CsRbScAgF6 (R3) by SevenNet-l3i5 (machine-learned potential) (remark: doubtful: the cell and its end members may not have kept one structure) → energy of mixing ΔE$_{mix}$ (reference states: Rb$_2$ScAgF$_6$ and Cs$_2$ScAgF$_6$, both in space group R$\bar{3}$) 2.037 meV/atom